K2CaMgAs2 (space group P-4m2), Si substituting for As, 1 in 8 by MS0 -> computed largest Eg near the Fermi energy 0.756 eV, computed ε(lowest unoccupied) − ε(highest occupied) 0.756 eV
Cs2LaLuS4 (space group P-3m1), neutral O interstitial, 32-atom cell by HSE06 -> computed largest Eg near the Fermi energy 3.154 eV, computed ε(lowest unoccupied) − ε(highest occupied) 3.154 eV